DFT results

Within HSE06, Si interstitial near the SiO$_{2}$/Si$_{3}$N$_{4}$ interface (6.6 Å into the amorphous Si3N4 from interface 2, bonded to 4 N at charge +4, bonded to 1 H + 2 N + 1 Si at charge -2) (remark: one site in one model; a metastable level; the glass itself may hold the carrier; its rebonding leaves an atom further out short of a bond; the defect moves or rebonds away from this site; not converged with the cell's size; this method missed its lab check; includes rebonding) is found to have a vertical level above valence band of amorphous Si3N4 (charge +3 to +2) of 2.27 eV, a relaxation energy after the vertical transition (charge +3 to +2) of 1.69 eV and a mass-weighted displacement ΔQ between the charge states (+3/+2) of 13.2 amu^½ Å.